* O<sub>3</sub>PtSr<sub>2</sub> (Immm, no. 71), electrons in the conduction band: r2SCAN+SOC (remark: The undoped crystal's own electrons and holes change the coefficient by 10 μV/K or more up to 10¹⁸ per cm³ at 600 K and up to 10¹⁹ at 900 K, and the second set's often at heavier doping and lower temperature too. Those values hang on the gap, and on giving electrons and holes the same relaxation time. r2SCAN usually makes a gap too narrow. HSE06 gives these bands a gap of 1.98 eV) Seebeck coefficient S at T = 600 K and doping concentration 1e+18 cm⁻³ -471 uV/K, Seebeck coefficient S at T = 600 K and doping concentration 1e+19 cm⁻³ -476 uV/K, Seebeck coefficient S at T = 600 K and doping concentration 1e+20 cm⁻³ -284 uV/K, Seebeck coefficient S at T = 600 K and doping concentration 1e+21 cm⁻³ -90 uV/K